DFT results

## HgIn31O48 (P-1, triclinic)
DFT (r2SCAN) results
shear modulus: 62 GPa
Young's modulus: 165 GPa

## AlIrCl6 (C2, monoclinic)
r2SCAN+rVV10 results
formation energy: -1.32 eV/atom

## Zr4BN (C2/m, monoclinic), isolated Cu impurity
DFT (r2SCAN) results
heat of solution of Cu: 0.20 eV
heat of solution of Cu at saturation: 0.79 eV
change of volume by one atom of Cu: 8.4 Å³
excess of the heat at saturation over that from the element: 0.60 eV

## CeTi14Sn4TcO40 (P-1, triclinic)
DFT (r2SCAN) results
formation energy: -2.92 eV/atom

## PdAlTe2 (P-3m1)
r2SCAN+rVV10 results
formation energy: -0.35 eV/atom

## Zr2SnO5 (P-1, triclinic)
DFT (r2SCAN) results
formation energy: -3.11 eV/atom

## TaW2Ga2B4 (Immm, orthorhombic)
DFT (r2SCAN) results
formation energy: -0.34 eV/atom

## LaHfNbO6 (Pna2_1, orthorhombic)
hybrid DFT (HSE06) results
computed band gap: 5.25 eV

## Ca3Cu4WO8 (R-3m)
the study of doping limits (r2SCAN, against HSE06's band edges) results
n-type doping limit below the conduction-band bottom: 1.05 eV

## orthorhombic barium difluoride
EOM-CCSD results
mean energy of the F centre's absorption band by EOM-CCSD: 3.72 eV
photon energy of the lowest part of the F centre's band by EOM-CCSD: 3.63 eV
splitting of the F centre's band by EOM-CCSD: 0.26 eV

## BaPtSb (P-6m2, hexagonal)
DFT (r2SCAN) results
density: 8.42 g/cm³
energy above competing phases: -65 meV/atom
cohesive energy: 4.51 eV/atom
states at Fermi level: 0.59 per eV per atom

## HfZr2Al12C12 (P-31m, trigonal)
the study of doping limits (r2SCAN, against HSE06's band edges) results
p-type doping limit above the valence-band top: 0.17 eV
n-type doping limit below the conduction-band bottom: -1.41 eV

## Ga8RhO12F3 (P-3, trigonal)
r2SCAN+rVV10 results
magnetic moment: 0.00 μB/atom

## K2Sn2O3 (Pnma, orthorhombic)
DFT (r2SCAN) results
density: 3.59 g/cm³
energy above competing phases: 23 meV/atom
cohesive energy: 3.94 eV/atom
measured: K2Sn2O3 (rhombohedral, R-3m): density 3.98 g/cm³

## MgNiGe3O8 (R-3m, rhombohedral)
DFT (r2SCAN) results
bulk modulus: 129 GPa

## CdB2O4 (cadmium metaborate) (P6_3, hexagonal), (0001)-oriented surface
DFT (r2SCAN) results
surface energy: 1.16 J/m2